Q: What does ωB97M-V//ωB97X-D3(BJ) give for the gas-phase dissociation BMe2(SiMe3)⁻ → BMe2 + SiMe3⁻ (remark: not checked against measurements; more diffuse functions might bind the anion more; the ion is at best metastable)?
A: The 0 K dissociation energy is 2.68 eV.

Task: estimate the HSE06-D3(BJ)//r2SCAN+rVV10 result for the etch step (*N)2(*NH)Si(NH2) + HCl(g) → (*N)2(*NH)SiCl + NH3(g) (HCl replacing NH2) on a-Si₃N₄ with 4.3 NH₂/nm² and 4.3 NH/nm² (at the Si that starts bonded to N at 1.71, N at 1.71, N at 1.81 and N at 1.85 Å, whose 1.71 Å bond breaks, 1.16 nm² cell) (remark: r2SCAN+rVV10 missed its lab check on barriers; a higher saddle may lie on the way; its edge-sharing tetrahedra may be unusually reactive; one patch of a glass that a learned potential made; one site of one small amorphous model; the saddle covers only a later part of the step; the saddle covers only part of the step; the surface is metastable, as it has a lower form).
Answer: transition-state energy relative to the adsorbed products 1.33 eV

Q: What does r2SCAN with HSE06 band edges give for K incorporated on the Mg sublattice in ordered Mg₀.₅Zn₀.₅O in Pmc2₁ (an ordered alloy, with the pure elements as reservoirs) (remark: not converged with the cell's size; not checked against measurements)?
A: The formation energy with the Fermi level at midgap is 5.00 eV and the lowest-formation-energy charge state at midgap is -1 e.

Q: What does DD-r2SCAN + one-dimensional multiphonon theory with HSE06 coupling give for an O vacancy in cubic Sc₂O₃ (net spin 0 μB at charge 0 and 1 μB at charge -1) (remark: such values missed their lab check badly, and real capture can be far faster)?
A: The direct MPE electron capture cross section at 300 K (initial charge 0) is 3.8e-14 cm².

Task: estimate the ωB97X-D3(BJ) result for the gas-phase oxidative addition Ru(CO)3 + HBr → RuHBr(CO)3.
Answer: molar reaction entropy ΔrS at T = 298 K and p = 1 bar -150.3 J/(mol K) and ΣZPE(products) − ΣZPE(reactants) 11.3 kJ mol⁻¹

Q: What does optB88-vdW on rev-vdW-DF2 geometries give for an ordered monolayer of the thiol C11H22S (R-SH → RS* + ½ H2, R = undec-10-enyl) on Ni(111) (clean surface) (5.5 molecules per nm², 2 per cell) (remark: this kind of calculation missed its lab check; such changes were mostly too negative; noisy by about 0.05 eV)?
A: The change in work function after coating (Δφ) is -1.42 eV.

Q: What does transition-state theory with Eckart tunneling on ωB97M-V//ωB97X-D3(BJ) give for the gas-phase abstraction reaction of Ti(CH₃)Cl₃ with NH₂ to give Ti(CH₂)Cl₃ and NH₃ (remark: not checked against measurements)?
A: The log10 of the fraction of collisions leading to reaction at 100 °C (high-pressure limit) is -7.0, the log10 of the fraction of collisions leading to reaction at 200 °C (high-pressure limit) is -6.4, the log10 of the fraction of collisions leading to reaction at 300 °C (high-pressure limit) is -6.0 and the log10 of the fraction of collisions leading to reaction at 400 °C (high-pressure limit) is -5.7.

Q: What does harmonic transition-state theory on optB88-vdW//rev-vdW-DF2 give for Si₂H₆* → 2 SiH₃* on Si-terminated NbSi₂(10-12) with 6.5 nm⁻² of preadsorbed Br (1.53 nm² cell) (remark: the same calculation in rev-vdW-DF2 missed its lab check on clean surfaces' barriers; the surface itself rearranges; the layer rearranges into a higher form than its reference, and a lower one may exist; only an estimate, as no saddle converged)?
A: The log10 of the site-normalized backward rate constant in s⁻¹ at unit coverages, 300 °C is -2.2 and the log10(sr) at 300 °C, with sr the reactive sticking coefficient without blocking by the layer is -16.8.

Task: estimate the HSE06 hybrid DFT result for Si dangling bond with two Si and one O back bonds near the Si(001)/Al₂O₃ interface (0.6 Å into the Si from interface 2, the lower (001) face of Si against Al2O3, total charge 0, reaction: Si• + HF → Si-F + H) (remark: one path at one site in one model; the released atom ends up bonded, not free; an end point may not be fully relaxed; more than one step, with one saddle converged; not checked against measurements).
Answer: back-reaction barrier, Eb,rev 1.82 eV

Q: What does ωB97X-D3(BJ) give for gaseous Nb(CH3S)Cl4?
A: The μ_tot is 2.29 D.

Task: estimate the DFT (PBEsol) result for a freestanding (0001) thin film (t = 1.19 nm) of Co in P6₃/mmc (6 atomic layers, with 9.6 N atoms/nm² adsorbed in an ordered layer on the top face) (remark: this method missed its lab check on elements' work functions).
Answer: average work function of the top and bottom surfaces 5.61 eV

Q: What does LDA on rescaled PBEsol geometries give for the step along [1-10] on the (110) surface of Rh in Fm-3m (unreconstructed, one layer high, from the vicinal (7 7 -1) surface with terraces 13.2 Å wide) (remark: the same calculation in r2SCAN+rVV10 missed its lab check; not converged with the slab's thickness or the k-mesh)?
A: The step energy per repeat unit along the edge is 1 meV and the step energy per unit length is 0.3 meV/Å.